First-principles data

At the DFT-HSE06 level, CdSnO2 (P-6m2) shows a computed VBM–CBM gap of 0.00 eV.